Computed values

At the DFT (r2SCAN) level, Ag5SbSe5 (space group C2/m) shows a mean Bader atomic volume of silver of 21.6 Å3, a mean Bader atomic volume of antimony of 19.9 Å3 and a mean Bader atomic volume of selenium of 24.7 Å3.